According to Tersoff (force field), orthorhombic Ge5Si (No. 44) (-0.75% biaxial strain in the (001) plane) has a frequency of the lowest Γ-point optical mode (negative values denote imaginary frequencies) of 135.1 cm^-1.
According to r²SCAN, hcp cadmium has a frequency of the lowest Γ-point optical mode (negative values denote imaginary frequencies) of 35.24 cm^-1.
At the r²SCAN level, Ir3In (Pm-3m) shows a frequency of the lowest Γ-point optical mode (negative values denote imaginary frequencies) of 93.48 cm^-1.
According to PBEsol+D3(BJ), Ga3AsSb2 (I-4m2) (on the lattice of In3AsSb2) has a frequency of the lowest Γ-point optical mode (negative values denote imaginary frequencies) of 57.24 cm^-1.
According to MACE-MPA-0 (machine-learned potential), rhombohedral tantalum zirconium silicide TaZrSi2 (No. 166) (-2% biaxial strain in the (0001) plane) has a frequency of the lowest Γ-point optical mode (negative values denote imaginary frequencies) of 134.7 cm^-1.
According to MACE-MPA-0 (machine-learned potential), PtNi4Cu5 (P4/mmm) has a frequency of the lowest Γ-point optical mode (negative values denote imaginary frequencies) of 71.32 cm^-1.
According to PET-MAD-S 1.6 (machine-learned potential), tetragonal tungsten rhenium sulfide WReS6 (No. 123) has a frequency of the lowest Γ-point optical mode (negative values denote imaginary frequencies) of -126.5 cm^-1.
According to LDA, cubic silica (No. 227) (-1.2% uniaxial strain along [111]) has a frequency of the lowest Γ-point optical mode (negative values denote imaginary frequencies) of -101.8 cm^-1.
At the SevenNet-0 (machine-learned potential) level, tetragonal Ca2SO (No. 123) shows a frequency of the lowest Γ-point optical mode (negative values denote imaginary frequencies) of -115.2 cm^-1.
According to SevenNet-0 (machine-learned potential), an isolated sheet of tin monoxide has a frequency of the lowest Γ-point optical mode (negative values denote imaginary frequencies) of 96.79 cm^-1.
At the EAM (force field) level, tetragonal Fe6PtNi intermetallic (No. 123) (remark: doubtful: it relaxed to a cell whose proportions differ from the given one's by over 8%) shows a frequency of the lowest Γ-point optical mode (negative values denote imaginary frequencies) of 99.93 cm^-1.
At the GGA-PBEsol level, cubic barium zirconium tin oxide Ba2ZrSnO6 (No. 225) (on the lattice of Ba2TiSnO6) shows a frequency of the lowest Γ-point optical mode (negative values denote imaginary frequencies) of -55.57 cm^-1, an average electronic part of the relative permittivity of 4.601, a mean long-wavelength refractive index of 2.145 and a linear birefringence (e-ray index minus o-ray index) of 0.000.
At the PET-OMat-S+D3(BJ) (machine-learned potential) level, rhombohedral K4PbCS (No. 160) shows a frequency of the lowest Γ-point optical mode (negative values denote imaginary frequencies) of 25.20 cm^-1.
According to PBE+D3(BJ), 1T-titanium ditelluride (No. 164) (on the lattice of ZrTe2) has a frequency of the lowest Γ-point optical mode (negative values denote imaginary frequencies) of 94.95 cm^-1.
According to GGA-PBEsol, rhombohedral ordered In0.5Al0.5N (No. 166) (+1% biaxial strain in the (0001) plane) has a frequency of the lowest Γ-point optical mode (negative values denote imaginary frequencies) of 181.7 cm^-1 and an average electronic part of the relative permittivity of 7.477.
According to PET-MAD-S 1.6 (machine-learned potential), rhombohedral SbGaPAs (No. 160) has a frequency of the lowest Γ-point optical mode (negative values denote imaginary frequencies) of 48.38 cm^-1.
At the SevenNet-l3i5 (machine-learned potential) level, rhombohedral Rh3Cu3In2 intermetallic (No. 166) shows a frequency of the lowest Γ-point optical mode (negative values denote imaginary frequencies) of 48.35 cm^-1.
According to PET-OMat-S (machine-learned potential), tetragonal potassium lanthanum tin selenide KLaSn2Se6 (No. 123) has a frequency of the lowest Γ-point optical mode (negative values denote imaginary frequencies) of -53.36 cm^-1.
According to MACE-MPA-0 (machine-learned potential), monoclinic cobalt platinum nickel silicide Co2PtNiSi4 (No. 6) has a frequency of the lowest Γ-point optical mode (negative values denote imaginary frequencies) of 101.7 cm^-1.
At the PET-MAD-S 1.6 (machine-learned potential) level, orthorhombic molybdenum indium boride MoIn2B2 (No. 44) shows a frequency of the lowest Γ-point optical mode (negative values denote imaginary frequencies) of 78.50 cm^-1.
At the PET-OMat-S (machine-learned potential) level, delafossite LuAgO2 (+0.5% uniaxial strain along [11-20]) shows a frequency of the lowest Γ-point optical mode (negative values denote imaginary frequencies) of 74.83 cm^-1.
According to GGA-PBE, InB3P4 (P-43m) has a frequency of the lowest Γ-point optical mode (negative values denote imaginary frequencies) of 133.8 cm^-1.
According to PET-OMat-S (machine-learned potential), Mn3CoPdNi (P4mm) has a frequency of the lowest Γ-point optical mode (negative values denote imaginary frequencies) of 109.6 cm^-1.
According to GGA-PBEsol, PdSb4 (Ccce) has a frequency of the lowest Γ-point optical mode (negative values denote imaginary frequencies) of 26.60 cm^-1.